* Mo1 Np1 O6 Sc1 (space group P4_2nm, #102): HSE06 theoretical smallest direct band-gap energy Eg,dir 1.95 eV
* KAg2PuCl6 (space group R-3): r²SCAN+U theoretical smallest direct band-gap energy Eg,dir 1.94 eV, theoretical energy gap including spin-orbit interaction 1.80 eV
* Au1 O6 Sc3 (space group P-1, #2): HSE06 theoretical smallest direct band-gap energy Eg,dir 3.63 eV, theoretical energy gap including spin-orbit interaction 3.53 eV, theoretical lowest direct bandgap including spin-orbit interaction 3.70 eV
* C6H8N4 (space group Pna2_1, #33): HSE06 theoretical smallest direct band-gap energy Eg,dir 2.15 eV, theoretical energy gap including spin-orbit interaction 2.12 eV
* Mo1 O12 P4 (space group P-1, #2): HSE06 theoretical smallest direct band-gap energy Eg,dir 2.18 eV
* Mn(H2PO4)2·2H2O (space group P2_1/c, #14): r²SCAN+U+rVV10 theoretical smallest direct band-gap energy Eg,dir 4.59 eV
* Be2 Br8 Cs1 Y1 (space group R-3, #148): HSE06 theoretical smallest direct band-gap energy Eg,dir 4.45 eV, theoretical energy gap including spin-orbit interaction 4.28 eV, theoretical lowest direct bandgap including spin-orbit interaction 4.42 eV
* CuC8H16S4I (space group I4, #79): HSE06 theoretical smallest direct band-gap energy Eg,dir 3.97 eV, theoretical energy gap including spin-orbit interaction 3.90 eV, theoretical lowest direct bandgap including spin-orbit interaction 3.96 eV
* Au1 F11 Pd2 (space group Ibam, #72): HSE06 theoretical smallest direct band-gap energy Eg,dir 2.48 eV, theoretical energy gap including spin-orbit interaction 2.52 eV, theoretical lowest direct bandgap including spin-orbit interaction 2.52 eV
* Hf1 N2 Zn1 (space group I4_1/amd, #141): HSE06 theoretical smallest direct band-gap energy Eg,dir 2.86 eV, theoretical energy gap including spin-orbit interaction 2.14 eV, theoretical lowest direct bandgap including spin-orbit interaction 2.76 eV
* C16H26Cu2N4O12 (space group P-1): HSE06 theoretical smallest direct band-gap energy Eg,dir 3.58 eV
* Cd1 In1 P1 Se1 (space group R3m, #160): HSE06 theoretical smallest direct band-gap energy Eg,dir 1.36 eV, theoretical energy gap including spin-orbit interaction 1.29 eV